Simulation summary

compound & space group & functional & remark & formation energy from the elements [eV atom⁻¹] \\
\hline
TaZr$_{2}$GeO$_{8}$ & #115 & DFT (PBE) & doubtful: it includes the strain energy of another functional's geometry & -2.62 \\